DFT results

tetragonal AgIr₂In₃ (P4/mmm, #123) was studied in AM05, where its calculated Eg equals 0.0 eV.

trigonal MoHf₂C₃ (P3̄m1, #164) was studied in LAK, where its calculated Eg equals 0.0 eV.

tetragonal LaAg₂Si₂ (P4/mmm, #123) was studied in PET-OMAD-S (machine-learned potential), where its heat of formation equals -0.5 eV/atom.

Within PET-OMAD-S (machine-learned potential), orthorhombic Al₅InP₆ (C222, #21) is found to have a bulk modulus B of 80 GPa.

Within LDA, cubic InZnMg (F4̄3m, #216) (remark: without LO-TO splitting) is found to have a highest Γ-point phonon frequency of 213 cm^-1.

Sn2PtS3Se3 (P3m1) (+1.2% uniaxial strain along [0001]) was studied in HSE06+D3(BJ), where its calculated lowest direct bandgap equals 1.973 eV, its ΔE vs. the undeformed cell equals 0.238 meV/atom and its σ (uniaxial, tension positive) equals 0.366 GPa.

Within r2SCAN, orthorhombic In₆PSb₅ (C222, #21) is found to have a lattice parameter a of 6.447 angstrom, a lattice constant b of 19.31 angstrom, a c of 6.448 angstrom, a theoretical density of 5.497 g/cm³, an average nearest-neighbor distance of 2.735 angstrom and a shortest P nearest-neighbour distance of 2.613 angstrom.

Within r2SCAN, trigonal Ba₃Sb₂ (P3̄m1, #164) is found to have an electron band mass of 0.40 m_e.